Computed values

amorphous HfO2 surface with 6.7 OH groups per nm², band of the O-H stretch of hydrogen-bonded OH bonded to two Hf (the lower in wavenumber of 2 such; one mode per cell) at the reacting site after the step O-HfCl3* + H2O → O-HfCl2(OH)* + HCl (earlier: HfCl4 binds at O-H and loses Cl as HCl), lateral cell size 1.2 nm² by DFT (PBEsol) (remark: one small patch, and a learned potential made the glass; the product may have lower forms) => d_avg of the bonds involved in the stretching mode 1.054 angstrom
clean Si0.5Ge0.5(001) (2 × 1), band of the Si-H stretch of SiH3 bonded to Si (the higher in wavenumber of 2 such; 2 modes per cell) at the reacting site after the step Si2H6(g) → Si2H5* + H* (at the two atoms of one dimer (bare Si and bare Si)), lateral cell size 2.5 nm² by r²SCAN+rVV10 (remark: the product may have lower forms) => d_avg of the bonds involved in the stretching mode 1.485 angstrom, longitudinal interatomic force constant (Cartesian IFC) of the bond 16.6 eV/Å²
amorphous InGaZnO4 surface with 6.9 OH groups per nm², band of the symmetric Si-Cl stretch of Cl bonded to Si (the 2nd highest in wavenumber of 3 such; one mode per cell) at the reacting site after the step O-H* + Si2Cl6 → O-Si(SiCl3)Cl2* + HCl (SiCl3 = trichlorosilyl), lateral cell size 1.2 nm² by rev-vdW-DF2 (remark: one small patch, and a learned potential made the glass; the product may have lower forms) => d_avg of the bonds involved in the stretching mode 2.069 angstrom
α-cristobalite SiO2(101) with 4.9 single silanols per nm², band of the Si-O stretch of OH bonded to Si (one mode per cell) at the reacting site after the step O-H* + Ru(EtCp)(dmpd) → O-Ru(EtCp)* + Hdmpd (dmpd = 2,4-dimethylpentadienyl), 1.6 nm² cell by DFT (PBEsol) (remark: the product may have lower forms) => d_avg of the bonds involved in the stretching mode 1.639 angstrom
amorphous Al2O3 with 7.2 OH per nm², band of the O-H stretch of OH bonded to Al (the lower in wavenumber of 2 such; one mode per cell) at the reacting site before the step O-H* + HfCl4 → O-HfCl3* + HCl, 1.1 nm² cell by DFT (PBEsol) (remark: one small patch, and a learned potential made the glass; other bonds also changed, which the equation doesn't show) => d_avg of the bonds involved in the stretching mode 0.969 angstrom
clean Ge(001)-2×1, band of the symmetric P-H stretch of PH2 bonded to Ge (one mode per cell) at the reacting site after the step PH3(g) → PH2* + H* (at the two atoms of one dimer (bare Ge and bare Ge)), 2.6 nm² cell by DFT (PBEsol) (remark: the product may have lower forms) => d_avg of the bonds involved in the stretching mode 1.438 angstrom
clean AlN(10-10) slab, band of the antisymmetric Al-N stretch of N bonded to three Al and Si (mixed with the skeletal bend at Al bonded to four N; the higher in wavenumber of 2 such; 2 modes per cell) at the reacting site after the step SiMe3(NMe2) → SiMe3* + NMe2*, lateral cell size 0.9 nm² by DFT (PBEsol) (remark: the product may have lower forms) => d_avg of the bonds involved in the stretching mode 1.931 angstrom
otherwise H-terminated Si(111), band of the antisymmetric Si-H stretch of SiH3 bonded to Si (one mode per cell) at the reacting site after the step Si2H6(g) → Si2H5* + H* (at two neighbouring top atoms (bare Si and bare Si)), lateral cell size 1.2 nm² by rev-vdW-DF2 (remark: the product may have lower forms) => d_avg of the bonds involved in the stretching mode 1.495 angstrom
Mo(110) (clean), band of the antisymmetric N-C stretch of CH3 bonded to N (mixed with the rock of CH3 bonded to N; one mode per cell) at the reacting site before the step NMe2* + H* → HNMe2 (earlier: HNMe2 dissociates at a bond to H), lateral cell size 1.1 nm² by DFT (PBEsol) => d_avg of the bonds involved in the stretching mode 1.463 angstrom
W(110) (clean), band of the antisymmetric W-C stretch of C bonded to O and three W (mixed with the skeletal bend at C bonded to O and three W; the lower in wavenumber of 2 such; one mode per cell) at the reacting site after the step Mo(CO)6 → Mo(CO)5* + CO*, lateral cell size 1.1 nm² by DFT (PBEsol) (remark: the product may have lower forms) => d_avg of the bonds involved in the stretching mode 2.318 angstrom
β-Si3N4(0001) with 6.0 NH2 and 6.0 NH per nm², band of the antisymmetric N-H stretch of weakly hydrogen-bonded NH2 bonded to Hf and Si (the higher in wavenumber of 2 such; one mode per cell) at the reacting site before the step N-HfCl(NH2)2* + NH3 → N-Hf(NH2)3* + HCl (earlier: HfCl4 binds at N-H and loses Cl as HCl, then NH3 replaces the grafted group's Cl with NH2, releasing HCl (twice)), 1.5 nm² cell by r²SCAN+rVV10 => d_avg of the bonds involved in the stretching mode 1.011 angstrom, longitudinal interatomic force constant (Cartesian IFC) of the bond 41.9 eV/Å², H···N hydrogen bond distance 2.42 angstrom
Ru(0001) (clean), band of the antisymmetric Ga-C stretch of CH3 bonded to Ga (one mode per cell) at the reacting site after the step GaMe3 → GaMe2* + Me*, lateral cell size 1.0 nm² by r²SCAN+rVV10 (remark: the product may have lower forms) => d_avg of the bonds involved in the stretching mode 1.990 angstrom, longitudinal interatomic force constant (Cartesian IFC) of the bond 9.2 eV/Å²